{"formula": "CdSnPSb", "sg": "R3m", "case": "(11-20) face, slab thickness = 6.6 Å", "xc": "GGA-PBE", "surface energy [J/m²]": 0.5}
{"formula": "beta-Ge3N4", "sg": "P63/m", "case": "(0001) surface, 4.7 Å film", "xc": "PET-MAD-S 1.6 (machine-learned potential)", "surface energy [J/m²]": 2.3}
{"formula": "NbW", "sg": "Cmmm", "case": "(010) surface, 4.5 Å film", "xc": "r²SCAN", "remark": "doubtful: it includes the strain energy of another functional's geometry", "surface energy [J/m²]": 2.8}
{"formula": "ordered Si0.5Ge0.5O2", "sg": "Cmmm", "case": "(100) face, slab thickness = 12.3 Å", "xc": "optB88-vdW", "remark": "doubtful: it includes the strain energy of another functional's geometry", "surface energy [J/m²]": 1.5}
{"formula": "Sc-Nb-Ga compound ScNbGa2", "sg": "P4/mmm", "case": "(110) face, slab thickness = 10.2 Å", "xc": "PW91", "remark": "doubtful: it includes the strain energy of another functional's geometry", "surface energy [J/m²]": 1.1}
{"formula": "ordered Hf0.4Ti0.6N", "sg": "Immm", "case": "(001) face, slab thickness = 7.6 Å", "xc": "GGA-PBE", "remark": "doubtful: it includes the strain energy of another functional's geometry", "surface energy [J/m²]": 2.9}
{"formula": "Zn3SO2", "sg": "Cmc21", "case": "(110) surface, 5.1 Å film", "xc": "r²SCAN", "surface energy [J/m²]": 0.7}
{"formula": "barium indium oxide Ba3In2O6", "sg": "I4/mmm", "case": "(101) face, slab thickness = 8.2 Å", "xc": "vdW-DF2", "remark": "doubtful: it includes the strain energy of another functional's geometry", "surface energy [J/m²]": 0.7}